DFT results

| Formula | System | Method | Remark | Decadic logarithm of the gas permeability coefficient in mol/(m s Pa), low-concentration limit, 200 °C, median of 5 model cells | Decadic logarithm of the gas permeability coefficient in mol/(m s Pa), low-concentration limit, 400 °C, median of 5 model cells | Decadic logarithm of the gas permeability coefficient in mol/(m s Pa), low-concentration limit, 900 °C, median of 5 model cells |
|---|---|---|---|---|---|---|
| low-density a-SiO$_2$ | one CO2 molecule | transition-state theory on PBE0-D3(BJ) on r²SCAN+rVV10 geometries | not checked against measurements; the glass is a bond-switching model; uncertain by an order of magnitude or more; a real film may be far more permeable; in some cells what the saddle joins is unconfirmed, or a lower path may be missing, or the top is approximate, as no saddle converged, or one of the path's saddles is unconfirmed, so the barrier may be too low | -13.2 | -13.6 | -13.9 |